Simulation summary

Task: estimate the CCSD(T) at the basis limit result for the pathway for Al(NH2) insertion into the H3Si-NH2 bond.
Answer: E(separated reactants) − E(complex) 24.31 kJ/mol, E(TS) − E(separated reactants) for insertion 46.68 kJ/mol and ΔE_rxn -137.63 kJ/mol

Q: What does CCSD(T) at the basis limit give for the insertion of GaCl into H3Si-AsH2?
A: The E(separated reactants) − E(complex) is 14.76 kJ/mol, the E(TS) − E(separated reactants) for insertion is 134.60 kJ/mol and the ΔE_rxn is -36.97 kJ/mol.

Q: What does OrbMol (a learned potential, on PBE0 structures) give for the pathway for CF(OCH3) insertion into the FH2Si-PH2 bond?
A: The E(separated reactants) − E(complex) is 16.38 kJ/mol, the E(TS) − E(separated reactants) for insertion is 29.89 kJ/mol and the ΔE_rxn is -135.27 kJ/mol.

Q: What does CCSD(T) (PySCF, jul-cc-pV(D+d)Z) give for the pathway for Ge(OH)2 insertion into the H3Sn-NH2 bond?
A: The E(separated reactants) − E(complex) is 72.19 kJ/mol, the E(TS) − E(separated reactants) for insertion is 29.86 kJ/mol and the ΔE_rxn is -73.61 kJ/mol.

Q: What does CCSD(T) (Psi4, jul-cc-pV(D+d)Z) give for the pathway for AlCl insertion into the H3Sn-NH2 bond?
A: The E(separated reactants) − E(complex) is 62.50 kJ/mol, the E(TS) − E(separated reactants) for insertion is -10.74 kJ/mol and the ΔE_rxn is -179.44 kJ/mol.

Task: estimate the MP2 (Psi4) result for the pathway for SiBr2 insertion into the H3Ge-NH2 bond.
Answer: E(separated reactants) − E(complex) 108.12 kJ/mol, E(TS) − E(separated reactants) for insertion -24.05 kJ/mol and ΔE_rxn -233.20 kJ/mol

Q: What does OrbMol (a learned potential, on PBE0 structures) give for the pathway for GaCl insertion into the H3Si-SH bond?
A: The E(separated reactants) − E(complex) is 19.82 kJ/mol, the E(TS) − E(separated reactants) for insertion is 121.29 kJ/mol and the ΔE_rxn is -46.94 kJ/mol.

Q: What does CCSD(T) (PySCF, basis: jun-cc-pV(T+d)Z, threshold: 0.0001) give for the insertion of Ga(CH3) into H3CH2Si-PH2?
A: The E(separated reactants) − E(complex) is 12.16 kJ/mol and the ΔE_rxn is -89.93 kJ/mol.

Q: What does CCSD(T) at the basis limit give for the SiHCl + H3Si–F insertion reaction?
A: The E(separated reactants) − E(complex) is 17.74 kJ/mol, the E(TS) − E(separated reactants) for insertion is 28.15 kJ/mol and the ΔE_rxn is -191.21 kJ/mol.

Task: estimate the OrbMol (a learned potential, on PBE0 structures) result for the pathway for CF2 insertion into the H3Si-NH2 bond.
Answer: E(separated reactants) − E(complex) -23.22 kJ/mol, E(TS) − E(separated reactants) for insertion 11.38 kJ/mol and ΔE_rxn -161.16 kJ/mol

Task: estimate the MP2 (PySCF) result for the pathway for AlH insertion into the H3Ge-OH bond.
Answer: E(separated reactants) − E(complex) 53.04 kJ/mol, E(TS) − E(separated reactants) for insertion -23.62 kJ/mol and ΔE_rxn -268.50 kJ/mol